Simulation summary

Ba1 Cl1 H1 S1 (space group P63mc, No. 186)
functional: r²SCAN
low-frequency dielectric constant: 8

ordered IrSbTe0.25Se0.75 (space group R3, No. 146)
functional: GGA-PBEsol
low-frequency dielectric constant: 25

O6 Sr1 V2 (space group C2/m, No. 12), at p = 6 GPa
functional: r²SCAN
low-frequency dielectric constant: 22

ordered Mg0.5Zn0.5PtO3 (space group R3, No. 146)
functional: GGA-PBEsol
remark: doubtful
low-frequency dielectric constant: 13

Hf3 O8 Pb1 (space group Immm, No. 71)
functional: GGA-PBEsol
low-frequency dielectric constant: 26

As3 Cd3 S2 Sc3 Se1 (space group Cm, No. 8)
functional: r²SCAN
low-frequency dielectric constant: 11

ordered Mg0.6Zn0.4S0.6Se0.4 (space group R3m, No. 160), at p = 2 GPa
functional: r²SCAN
low-frequency dielectric constant: 7

AgAlSnS4 (space group I-4), +0.8% biaxial strain in the (001) plane
functional: r²SCAN
low-frequency dielectric constant: 8

Na1 O2 Y1 (space group P63/mmc, No. 194)
functional: DFT-LDA
low-frequency dielectric constant: 14

O5 Sb2 Si1 (space group Cmc21, No. 36)
functional: GGA-PBEsol
low-frequency dielectric constant: 42

Bi1 I6 In2 Na1 (space group R3, No. 146)
functional: GGA-PBEsol
low-frequency dielectric constant: 14

Ag1 H6 Li1 Na1 Rh1 (space group P3m1, No. 156)
functional: GGA-PBEsol
low-frequency dielectric constant: 8

O2 Sr1 Zn1 (space group R-3m, No. 166), biaxial ε_∥ = +2%, (10-10) plane
functional: PBEsol+U
low-frequency dielectric constant: 7

Ba4SSe3 (space group Cmmm), -2.4% biaxial strain in the (100) plane
functional: GGA-PBEsol
low-frequency dielectric constant: 14

hexagonal Ga2S3 (space group P61, No. 169)
functional: r²SCAN
low-frequency dielectric constant: 9
experiment: Ga2S3 (γ, F-43m): static permittivity 7.5 (298 K, infrared reflectivity)

ordered Si0.5Ge0.5O2 (space group Cc, No. 9), biaxial ε_∥ = +1.6%, (001) plane
functional: r²SCAN
low-frequency dielectric constant: 4

Ag1 Lu3 O6 (space group P2/m, No. 10)
functional: r²SCAN
remark: doubtful
low-frequency dielectric constant: 22

Y2H2O2SeS (space group Pm), on the lattice of In2H2O2SeS
functional: r²SCAN
low-frequency dielectric constant: 9

Ca1 F6 Pb1 (space group R-3, No. 148)
functional: GGA-PBEsol
remark: doubtful: it relaxed to a cell whose proportions differ from the given one's by over 8%
low-frequency dielectric constant: 6

3R β-CuCNS (space group R3m, No. 160)
functional: GGA-PBEsol
low-frequency dielectric constant: 6

Na1 Sb1 Sr1 (space group F-43m, No. 216)
functional: GGA-PBEsol
low-frequency dielectric constant: 10

TiRhAs (space group F-43m)
functional: GGA-PBEsol
low-frequency dielectric constant: 26

F6 Rb1 Ta1 (space group Fm-3m, No. 225)
functional: SG4
low-frequency dielectric constant: 4

Ca1 O1 S1 Zn1 (space group P63mc, No. 186), uniaxially strained by -0.75% along [11-20]
functional: r2SCAN+D3(BJ)
low-frequency dielectric constant: 10

Ca1 Mg3 Se4 (space group Cm, No. 8), uniaxially strained by -1.2% along [010]
functional: r²SCAN
low-frequency dielectric constant: 7

Br1 Cl1 H2 O2 Rb4 (space group Pm, No. 6)
functional: r2SCAN+D3(BJ)-ATM
low-frequency dielectric constant: 6

ordered NaInSi0.5Ge1.5O6 (space group P1, No. 1)
functional: r²SCAN
low-frequency dielectric constant: 8

Ag2 Cl6 Sn1 (space group R-3, No. 148)
functional: r²SCAN
low-frequency dielectric constant: 6

ordered In0.4Al0.6As0.6P0.4 (space group R3m, No. 160), biaxial ε_∥ = +1%, (0001) plane
functional: GGA-PBEsol
remark: doubtful
low-frequency dielectric constant: 13

Cu2 Se3 Si1 (space group Cmc21, No. 36)
functional: GGA-PBEsol
remark: doubtful
low-frequency dielectric constant: 14

wurtzite MgTe, uniaxially strained by -1% along [11-20]
functional: r²SCAN
low-frequency dielectric constant: 7
experiment: unstrained MgTe (β, wurtzite, P63mc): static permittivity 6.1

ordered Sc0.25In0.25Ga0.5N (space group I-4, No. 82)
functional: GGA-PBEsol
low-frequency dielectric constant: 12